| Formula | Space group | System | Theory | Remark | Result |
|---|---|---|---|---|---|
| Pb₂Si | Fm-3m | - | rSCAN | doubtful | average DOS within approximately ±0.4 eV of the Fermi level 0.459 states/eV per atom |
| Au | Im-3m | Ni substituting for Au, 1.85% Ni | GGA-PBEsol | - | average DOS within approximately ±0.4 eV of the Fermi level 0.305 states/eV per atom |
| BaIrRhO₆ | P312 | neutral F at an interstitial site (Fᵢ), cell size N_atoms = 27 | vdW-DF-C09 | - | average DOS within approximately ±0.4 eV of the Fermi level 0.586 states/eV per atom |
| ε-TaN | P-62m | (10-10)-oriented surface, 16.5 Å thick layer | r2SCAN+rVV10 | - | average DOS within approximately ±0.2 eV of the Fermi level 0.222 states/eV per atom |
| Sr₃Cu₂Fe₂As₄ | P-3m1 | - | BEEF-vdW | - | average DOS within approximately ±0.4 eV of the Fermi level 0.501 states/eV per atom; spin polarisation of the electronic states near the Fermi level -30.42 %; highest spin moment of any atom 2.732 μB |
| Y₄ScS₅ | I4/mmm | - | HSE | - | average DOS within approximately ±0.4 eV of the Fermi level 0.416 states/eV per atom |
| Mo₅Ag | C2/m | (100)-oriented surface, 7.7 Å thick layer | GGA-PBEsol | - | work function 4.08 eV |
| TiTaSi | P4/nmm | (100)-oriented surface, 10.7 Å thick layer | r²SCAN | - | computed band gap 0.00 eV |
| Zr3TiSb2As2 | P3m1 | neutral Ti-on-As antisite (next to 3 Ti and 3 Zr), 32-atom cell, from the pure elements | GGA-PBEsol | - | formation energy 4.23 eV |
| Hf₂Ta₃Nb₃C₈ | C2/m | - | optB86b-vdW | - | average DOS within approximately ±0.4 eV of the Fermi level 0.326 states/eV per atom |
| ZnCdMnNbO₆ | P1 | - | r²SCAN | - | polycrystalline longitudinal sound velocity 6.212 km/s; shear sound speed (polycrystalline) 3.301 km/s; θD from the mean sound velocity 489.3 K |
| La₂Ag₂SiSn | P3m1 | - | PET-OMAD-S (machine-learned potential) | without LO-TO splitting | highest optical phonon frequency at Γ 225 cm^-1 |
| Ca₅NbN₄F₂ | Amm2 | neutral missing Ca atom (VCa) (4-fold site), cell size N_atoms = 36 | GGA-PBEsol | - | average DOS within approximately ±0.4 eV of the Fermi level 0.095 states/eV per atom |
| Yb₂Au₃Sn₂ | C2/m | neutral missing Yb atom (VYb) (next to 7 Au, 6 Sn and 1 Yb), 42-atom simulation cell, with respect to the elemental phases | SevenNet-l3i5 (machine-learned potential) | - | formation energy 2.45 eV |
| Sr₄GeSeI₂ | P2/m | - | r²SCAN | - | lattice parameter a 8.001 Å; b-axis length 4.654 Å; c-axis lattice parameter 8.338 Å |
| Nb₄WC₂N₃ | P3m1 | Si dopant on a C site (SiC) (site 2 of 2), 12.5% Si doping | HSE | - | average DOS within approximately ±0.4 eV of the Fermi level 0.263 states/eV per atom |